Computed values

Crystal; Symmetry; System; Method; Remark; Result
trigonal WMoCr; P3m1; -; PBEsol; -; "density of electronic states g(E) within roughly 0.2 eV on either side of the Fermi level 0.601 states/eV per atom; Voigt–Reuss–Hill shear modulus 130.3 GPa; VRH-averaged elastic modulus E 340.2 GPa; C11 456.6 GPa; C12 200.7 GPa; C13 214.8 GPa"
trigonal Pb₃Mn₃P₂TeO₁₄; P321; -; r2SCAN+rVV10; not the ground state; highest spin moment of any atom 4.232 μ_B
tetragonal NbRu₂Fe; P4/mmm; (1 1 0) facet, slab thickness = 8.8 Å; mBEEF; -; magnetic moment 1.03 Bohr magnetons per atom
orthorhombic LaYAuSi₃; Fmmm; neutral yttrium vacancy (VY), 24-atom supercell, elemental reference states; PET-MAD-S 1.6 (machine-learned potential); -; formation energy 3.28 eV
orthorhombic Lu₆PS₄; Cmcm; -; PET-OMAD-S (machine-learned potential); -; frequency of the highest optical mode at Γ in the computed cell 324.9 cm-1
monoclinic Co₈Ni₂Pt; C2/m; -; PET-OMat-S (machine-learned potential); -; atomic volume 11.3 Å³/atom
hexagonal TaCo₆Al; P6̄m2; neutral tantalum on the cobalt site (TaCo) (site 1 of 2), 24-atom supercell, elemental reference states; PET-OMat-S (machine-learned potential); -; formation energy 0.56 eV
DyTl3; Pm-3m; Cd substituting for Tl, 1 in 24; HSE06; doubtful: the cells may be in different spin or electronic states, so their differences needn't come from the stated change; "density of electronic states g(E) within roughly 0.4 eV on either side of the Fermi level 0.288 states/eV per atom; spin polarization P close to the Fermi level 0.59 %; total magnetization of the cell 40.85 μ_B; highest spin moment of any atom 5.098 μ_B"
tetragonal LaRuIrP₂; P4/nmm; neutral ruthenium vacancy (VRu), 30-atom supercell, elemental reference states; r2SCAN; -; formation energy 1.82 eV
trigonal ZrSnS₃Te; P3m1; neutral sulfur vacancy (VS) (site 2 of 3), 24-atom supercell, elemental reference states; rVV10; -; formation energy 1.48 eV
monoclinic In₂Ga₂Se₃Te; Pm; freestanding sheet, 2-layer-thick film; HISS; -; calculated E_gap 1.79 eV
monoclinic Ca₃PdCu; P2₁/m; (0 1 0) facet, slab thickness = 8.3 Å; PBEsol; -; electron work function 2.98 eV
rhombohedral Y₄AuCu₂Zn; R3̄m; (101̄0) facet, slab thickness = 5.7 Å; r2SCAN+SOC; -; density of electronic states g(E) within roughly 0.2 eV on either side of the Fermi level 0.786 states/eV per atom
trigonal CaInVF₆; P312; neutral fluorine vacancy (Vac(F)), supercell size: 27 atoms; CAM-B3LYP; -; "calculated ε(lowest unoccupied) − ε(highest occupied) 3.872 eV; total magnetization of the cell 7 μ_B; highest spin moment of any atom 2.203 μ_B"
orthorhombic Zr₃HfTi₂GeSi₂; Amm2; -; PBEsol; -; "density of electronic states g(E) within roughly 0.4 eV on either side of the Fermi level 0.723 states/eV per atom; excess enthalpy over a mechanical mixture of P6̄2m Zr₃Ti₃GeSi₂ and P6̄2m Zr₃Hf₃GeSi₂ 6.067 meV atom⁻¹"
Hf₂Zn₃; -; film, in (001) orientation,, ≈8 Å thick, Zn → Hg substitution at the outermost Zn sites; HISS; -; density of electronic states g(E) within roughly 0.2 eV on either side of the Fermi level 0.626 states/eV per atom
trigonal CsLiTeCl₆; P312; neutral interstitial cesium (Csᵢ), 27-atom supercell, elemental reference states; MACE-MPA-0+D3(BJ) (machine-learned potential); -; formation energy -2.52 eV
cubic YNp₃H₈; Pm3̄m; -; r2SCAN; doubtful: the cells may be in different spin or electronic states, so their differences needn't come from the stated change; magnetic moment 1.15 Bohr magnetons per atom
NaYTl2Cl6; R-3; neutral Y vacancy, 40-atom cell; r2SCAN; -; "calculated largest spacing between adjacent energy levels near the Fermi level 2.855 eV; calculated ε(lowest unoccupied) − ε(highest occupied) 0.653 eV"
monoclinic Ca₃Ni₇Zn₂; C2/m; indium dopant on a zinc site (InZn), on 1 of 6 sublattice sites; SevenNet-0 (machine-learned potential); -; substitution energy 0.41 eV
Fe5Ni3; Cmmm; neutral Fe-on-Ni antisite (next to 8 Fe and 4 Ni), 32-atom cell; PBEsol; -; "average outward movement of the atoms coordinating the defect site 0.018 angstrom; maximum atomic displacement in the host lattice 0.050 angstrom"
Pd2AuZn6; P-62m; (10-10) surface, 19.1 Å film; TM; -; electron work function 4.64 eV
monoclinic Cu₂HgSiS₃Se; Cm; (0 1 0) facet, slab thickness = 7.8 Å; PBEsol; -; E_vac − E_CBM 4.42 eV
Be4Sn4P4Bi3Sb; P1; -; r2SCAN; -; excess enthalpy over a mechanical mixture of Cc BeSnPBi and Cc BeSnPSb 1.131 meV atom⁻¹